DFT results

DFT (PBEsol) predicts that Ag2CdS3SeSn [Cm, no. 8] has a reflectance at 589 nm of 24.81 %, a refractive index at 589 nm of 2.738, an extinction coefficient at 589 nm of 0.771, a refractive index at 193 nm of 2.127 and an extinction coefficient at 193 nm of 1.817. DFT (PBEsol) predicts that BiCd4Na4P2Sb [Pm, no. 6] has a reflectance at 589 nm of 38.32 %, a refractive index at 589 nm of 3.600, an extinction coefficient at 589 nm of 1.478, a refractive index at 193 nm of 0.729 and an extinction coefficient at 193 nm of 1.972. r2SCAN meta-GGA gives a neutral gallium vacancy in GaHf2In4 [P4/mbm, no. 127] (supercell of 28 atoms) a reflectance at 589 nm of 53.65 %, a refractive index at 589 nm of 3.292, an extinction coefficient at 589 nm of 3.161, a refractive index at 193 nm of 0.984 and an extinction coefficient at 193 nm of 2.549. DFT (PBEsol) predicts that Al8Pt3Ru5 [Pm-3m, no. 221] (remark: doubtful) has a reflectance at 589 nm of 48.46 %, a refractive index at 589 nm of 2.766 and an extinction coefficient at 589 nm of 2.699. HSE06+BSE gives Al2Mg2N4Sr [Cm, no. 8] a reflectance at 589 nm of 16.28 % and a refractive index at 589 nm of 2.353. TM predicts that Al3Ni2PdZr3 [P-62m, no. 189] has a reflectance at 589 nm of 59.75 %, a refractive index at 589 nm of 3.592, an extinction coefficient at 589 nm of 3.823, a refractive index at 193 nm of 1.610 and an extinction coefficient at 193 nm of 1.854. r2SCAN meta-GGA predicts that Ti2Mn2VFeAl2 [P-4m2] (remark: doubtful) has a reflectance at 589 nm of 49.84 %, a refractive index at 589 nm of 2.841, an extinction coefficient at 589 nm of 2.811, a refractive index at 193 nm of 1.373 and an extinction coefficient at 193 nm of 1.938. HSE06 hybrid DFT gives CuCd2InS4 [Fmm2] a reflectance at 589 nm of 24.82 %, a refractive index at 589 nm of 2.909, an extinction coefficient at 589 nm of 0.446, a refractive index at 193 nm of 2.858 and an extinction coefficient at 193 nm of 1.399. r2SCAN meta-GGA predicts that Ga2MnNi3V2 [Pn-3m, no. 224] has a reflectance at 589 nm of 55.86 %, a refractive index at 589 nm of 4.672, an extinction coefficient at 589 nm of 3.188, a refractive index at 193 nm of 1.471 and an extinction coefficient at 193 nm of 1.827. SCAN gives an indium-on-magnesium substitution in MgO3Pt [R3c, no. 161] (substituted fraction x = 1/8) (remark: doubtful: the moment doesn't fit the electron count, so bands are partly filled on this k-mesh) a reflectance at 589 nm of 29.13 %, a refractive index at 589 nm of 3.324, an extinction coefficient at 589 nm of 0.252, a refractive index at 193 nm of 1.201 and an extinction coefficient at 193 nm of 1.290. DFT (PBEsol) predicts that stannite Cu2CdGeSe4 [I-42m] has a reflectance at 589 nm of 27.46 %, a refractive index at 589 nm of 2.978, an extinction coefficient at 589 nm of 0.771, a refractive index at 193 nm of 2.038 and an extinction coefficient at 193 nm of 2.088. DFT (PBEsol) gives a potassium-on-calcium substitution in Al2CaO4 [P2_1/m, no. 11] (substituted fraction x = 1/4) (remark: doubtful: the moment doesn't fit the electron count, so bands are partly filled on this k-mesh) a reflectance at 589 nm of 5.175 %, a refractive index at 589 nm of 1.581, an extinction coefficient at 589 nm of 0.085, a refractive index at 193 nm of 2.171 and an extinction coefficient at 193 nm of 0.286. DFT (PBEsol) predicts that CrFeV6 [P4/mmm, no. 123] has a reflectance at 589 nm of 63.96 %, a refractive index at 589 nm of 3.530, an extinction coefficient at 589 nm of 4.319, a refractive index at 193 nm of 0.697 and an extinction coefficient at 193 nm of 2.359. r2SCAN meta-GGA predicts that Co2GeIrNi3Si5 [Pmm2, no. 25] has a reflectance at 589 nm of 48.95 %, a refractive index at 589 nm of 3.515, an extinction coefficient at 589 nm of 2.676, a refractive index at 193 nm of 2.075 and an extinction coefficient at 193 nm of 2.596. DFT-LDA gives Hf2Ti2P5 [C2/m] a reflectance at 589 nm of 48.12 %, a refractive index at 589 nm of 3.308, an extinction coefficient at 589 nm of 2.636, a refractive index at 193 nm of 1.524 and an extinction coefficient at 193 nm of 2.193. DFT (PBEsol) predicts that FeRuAl6 [Pmn21] has a reflectance at 589 nm of 48.90 %, a refractive index at 589 nm of 4.784 and an extinction coefficient at 193 nm of 2.662. DFT (PBEsol) gives As6B4Ga3InSb2 [P1, no. 1] a reflectance at 589 nm of 42.19 %, a refractive index at 589 nm of 4.556, an extinction coefficient at 589 nm of 0.810, a refractive index at 193 nm of 1.167 and an extinction coefficient at 193 nm of 2.712. r2SCAN meta-GGA predicts that AuCuIn2Zr2 [P-4m2, no. 115] has a reflectance at 589 nm of 51.10 %, a refractive index at 589 nm of 4.326, an extinction coefficient at 589 nm of 2.650 and an extinction coefficient at 193 nm of 2.280. DFT (PBEsol) gives a nitrogen-on-oxygen substitution (next to 3 Ca and 3 Cd) in Ca2CdO3 [P-3m1, no. 164] (substituted fraction x = 1/12) a reflectance at 589 nm of 12.06 %, a refractive index at 589 nm of 2.046, an extinction coefficient at 589 nm of 0.168, a refractive index at 193 nm of 2.121 and an extinction coefficient at 193 nm of 0.959. DFT-LDA gives CuAu-ordered CuInS2 [P-4m2, no. 115] a reflectance at 589 nm of 26.54 %, a refractive index at 589 nm of 2.833, an extinction coefficient at 589 nm of 0.856, a refractive index at 193 nm of 1.894 and an extinction coefficient at 193 nm of 1.735. Experimentally, CuInS2 (chalcopyrite, I-42d) has a refractive index of 2.6. MS0 gives HfMoO6Zr [Cm, no. 8] a reflectance at 589 nm of 17.12 %, a refractive index at 589 nm of 2.408, an extinction coefficient at 589 nm of 0.087, a refractive index at 193 nm of 2.470 and an extinction coefficient at 193 nm of 0.907. r2SCAN+D3(BJ) gives S4SeSn4Te3 [Pm, no. 6] a reflectance at 589 nm of 33.27 %, a refractive index at 589 nm of 3.454, an extinction coefficient at 589 nm of 0.931, a refractive index at 193 nm of 1.578 and an extinction coefficient at 193 nm of 2.507. DFT (PBEsol) predicts that a titanium-on-hafnium substitution in Al4HfTa [F-43m, no. 216] (substituted fraction x = 1/4) has a reflectance at 589 nm of 56.01 %, a refractive index at 589 nm of 4.160, an extinction coefficient at 589 nm of 3.347, a refractive index at 193 nm of 1.337 and an extinction coefficient at 193 nm of 2.779. HSE06+BSE predicts that CdO4TiTl2 [I-4, no. 82] has a reflectance at 589 nm of 19.32 % and a refractive index at 589 nm of 2.568.